{"formula": "Ba2TiTaO6", "sg": "Fm-3m", "xc": "MACE-MPA-0 (machine-learned potential)", "ΔHf [eV atom⁻¹]": -3.2}
{"formula": "Al7P4As3", "sg": "Cm", "xc": "PET-OMAD-S (machine-learned potential)", "ΔHf [eV atom⁻¹]": -0.5}
{"formula": "TiTaSiGe", "sg": "Pmmm", "xc": "TPSS", "remark": "doubtful: it includes the strain energy of another functional's geometry", "ΔHf [eV atom⁻¹]": -0.4}
{"formula": "ordered In0.5Al0.5P0.5As0.5", "sg": "R3m", "xc": "PET-MAD-S 1.6 (machine-learned potential)", "ΔHf [eV atom⁻¹]": -0.5}
{"formula": "AuIn3", "sg": "I4/mmm", "xc": "WC", "remark": "doubtful: it includes the strain energy of another functional's geometry", "ΔHf [eV atom⁻¹]": 0.0}
{"formula": "CsTlF3", "sg": "Fm-3m", "xc": "DFT-LDA", "ΔHf [eV atom⁻¹]": -2.4}
{"formula": "NaHV2O6", "sg": "R3", "xc": "vdW-DF-C09", "ΔHf [eV atom⁻¹]": -2.2}
{"formula": "NbWCrN3", "sg": "P3m1", "xc": "MACE-MPA-0 (machine-learned potential)", "remark": "not the ground state", "ΔHf [eV atom⁻¹]": -0.6}
{"formula": "FeAuNi2", "sg": "R-3m", "xc": "r²SCAN+rVV10", "remark": "doubtful: it includes the strain energy of another functional's geometry", "ΔHf [eV atom⁻¹]": 0.1}
{"formula": "Ge11Sn", "sg": "Cm", "xc": "revTPSS", "remark": "doubtful: it includes the strain energy of another functional's geometry", "ΔHf [eV atom⁻¹]": 0.0}
{"formula": "WTeS6", "sg": "P4/mmm", "xc": "r²SCAN", "remark": "doubtful: it includes the strain energy of another functional's geometry", "ΔHf [eV atom⁻¹]": 0.5}
{"formula": "Ge3S4Se2", "sg": "P-3m1", "xc": "r²SCAN", "remark": "doubtful: it includes the strain energy of another functional's geometry", "ΔHf [eV atom⁻¹]": -0.2}